When a lattice O atom given an initial recoil energy in InGaZnO4 (layered Ga/Zn-ordered structure (b < a < c), PKA bonded to 2 Ga and 2 Zn, 182-atom supercell at 0 K, recoil along [1 -0.3 -0.75], 42° from aiming at a bonded neighbour, passing 0.3 Å from the O atom 2.6 Å ahead, one trajectory after a 24.8 eV recoil) is calculated with r²SCAN molecular dynamics (remark: may be off, as a trajectory didn't conserve energy well), the E_kin of the PKA at 2.6 fs is 23.30 eV, the E_kin of the PKA at 3.91 fs is 21.31 eV, the E_kin of the PKA at 5.93 fs is 17.11 eV, the E_kin of the PKA at 8.1 fs is 13.29 eV, the E_kin of the PKA at 12.36 fs is 9.39 eV and the E_kin of the PKA at 18.45 fs is 4.00 eV.

When a Ga atom (bonded to 4 O; 2.87 Å from the defect) at interstitial H (charge +1; as a hydroxyl; nearest metals In at 2.5 Å, Ga at 2.7 Å, In at 2.7 Å, In at 2.8 Å and Ga at 2.9 Å) in amorphous ternary oxide containing indium and gallium in a mole ratio of 1 to 1 is calculated with HSE06 on r²SCAN geometries (remark: such values missed their lab check; a learned potential made the glass), the C_Q(⁷¹Ga) is 23.8 MHz.

When the band of the O-C stretch of CH2 bonded to C and O (mixed with the C-C stretch of CH3 bonded to C; one mode per cell) at the reacting site after the step O-H* + SiMe3(OEt) → O-SiMe2(OEt)* + CH4 on amorphous SiO2 surface with 4.1 OH groups per nm² (1.5 nm² per periodic cell) is calculated with r²SCAN+rVV10 (remark: one small patch, and a learned potential made the glass; the product may have lower forms), the average bond length for the stretching mode is 1.445 angstrom, the interatomic force constant along the bond axis, from the Cartesian Hessian is 16.9 eV/Å² and the portion of the band attributable to the stated motion is 37 %.

We ran DFT (PBEsol) on the Σ = 5 (210) symmetric tilt boundary about [001] in fcc copper decorated with substitutional molybdenum (GB doped with 1 Mo per 0.14 nm², tension along z (GB normal) at 0 K, εxx = εyy = 0, 30-site bicrystal, min. width 3.6 Å, inter-GB distance 12 Å, εzz referred to the undoped bicrystal length, σzz > 0 for tension) and found that its normal stress at 30% elongation is 23.0 GPa.

When the gas-phase dissociation NbPhF4⁻ → NbF4 + Ph⁻ is calculated with ωB97M-V//ωB97X-D3(BJ) (remark: not checked against measurements), the 0 K dissociation energy is 3.61 eV.

When the reaction Al(N(CH3)2)F2* → AlF2* + N(CH3)2* on Al-terminated Ni2Al3(10-11) is calculated with r²SCAN+rVV10//rev-vdW-DF2 (remark: this method puts whole depositions too far uphill), the ΔEr (each adsorbed species calculated separately) is 0.51 eV.

We ran optB88-vdW//rev-vdW-DF2 on the reaction acac* → CH3C(CH)O* + CH3CO* on Co/Si-terminated CoSi2(110) (acac: acetylacetonate) (remark: not checked against measurements) and found that its ΔEr (each adsorbed species calculated separately) is -0.02 eV.

We ran PBEsol ΔSCF on r²SCAN+rVV10 geometries on a surface Si atom (bonded to 3 Si, and to N of the adsorbate; 0.3 Å below the adsorbate-free surface's top heavy atom; one of 2 alike) beside the adsorbed product of the step Ti(NMe2)4 → Ti(NMe2)3* + NMe2* on clean (100) surface of silicon with p(2×2) ordering of buckled dimers (adsorbed at an areal density of 0.85/nm²) (remark: its lab check passed, but had no case like this; the product may have lower forms) and found that its BE(Si 2p3/2) relative to E_vac of the surface prior to adsorption (single-line experimental calibration) is 104.76 eV and its Si 2p3/2 core-level shift with respect to the substrate line is 0.42 eV.